Compound & Space group & System & Functional & Result \\
\hline
CdBeHg$_2$Te$_4$ & I$\bar{4}$2m, #121 & - & r²SCAN & CBM effective mass 0.07 mₑ \\
(110)-oriented Fe$_3$RhCo$_2$ surface & P4/mmm, #123 & d$_{slab}$ = 4.0 Å & HSE06 & net magnetization 2.42 μB per atom \\
(001)-oriented Ca$_2$SiO$_4$ surface & C2/c, #15 & d$_{slab}$ = 8.9 Å & LDA & ionisation energy 6.64 eV \\
KCuTe & - & (11-20) film, about 11 Å thick (on the ordered crystal's own axes) & r²SCAN & ionisation energy 3.99 eV \\
RhCoNiAl$_3$ & P3m1, #156 & - & LDA & calculated E$_g$ 0.00 eV \\
TaNb$_4$Ti$_2$C$_7$ & R$\bar{3}$m, #166 & nitrogen atom occupying a carbon lattice site (NC) (next to 6 Ti), N doping level: 4.76% & r²SCAN & lattice parameter a 3.137 Å; lattice constant c 53.73 Å; average nearest-neighbor distance at the 6-coordinate dopant site 2.191 Å; relative change in volume per atom -0.297 % \\
(11$\bar{2}$0)-oriented CaLaPd$_4$Ga$_2$ surface & P$\bar{6}$m2, #187 & d$_{slab}$ = 10.9 Å & r²SCAN & surface energy γ 1.12 J/m² \\
Ca2AgCu2 & C2/c & (010) surface, 11.1 Å film & AM05 & calculated E$_g$ 0.00 eV \\
In3Ga5P2As6 & P1 & neutral Cu interstitial, 32-atom cell & HSE06 & calculated largest energy gap near the Fermi level 0.724 eV; calculated ε(lowest unoccupied) − ε(highest occupied) 0.000 eV \\
KRbAl$_2$As$_2$O & P$\bar{1}$, #2 & - & CAM-B3LYP & calculated E$_g$ 5.24 eV \\
Zr2In & P63/mmc & (11-20) surface, 10.0 Å film & optB88-vdW & calculated E$_g$ 0.00 eV \\
IrRhNiAl$_3$ & P3m1, #156 & neutral rhodium vacancy (VRh), 36-atom host supercell & r²SCAN & density of electronic states g(E) within roughly 0.4 eV on either side of the Fermi level 0.416 states/eV per atom \\
Zr$_3$Sn & Pm$\bar{3}$m, #221 & indium atom occupying a tin lattice site (InSn), 1 in every 8 substituted & LDA & density of electronic states g(E) within roughly 0.4 eV on either side of the Fermi level 1.244 states/eV per atom \\
(110)-oriented Co$_2$GaAl surface & Fm$\bar{3}$m, #225 & d$_{slab}$ = 8.0 Å & MACE-MPA-0 (machine-learned potential) & surface energy γ 1.78 J/m² \\
Ca2Rh2As & P-1 & - & WC & density of electronic states g(E) within roughly 0.4 eV on either side of the Fermi level 0.376 states/eV per atom \\
SrCa$_3$Mg$_4$ & P4/mmm, #123 & - & PBEsol & C33 34.05 GPa; C44 23.91 GPa; Poisson's ratio (Voigt–Reuss–Hill average) 0.255 \\